DFT results

At the HSE06 level, a F atom occupying an O lattice site (site 3 of 4) in CdK₂P₂O₇ in No. 15 (substituted fraction x = 1/14) (remark: doubtful: it includes the strain energy of another functional's geometry) shows a substitution energy of 1.84 eV.
According to PBEsol, a S atom occupying an O lattice site (next to 1 Ge, 1 Hf and 1 Sn) in SnHfGe₂O₈ in No. 12 (substituted fraction x = 1/24) has a substitution energy of 4.67 eV.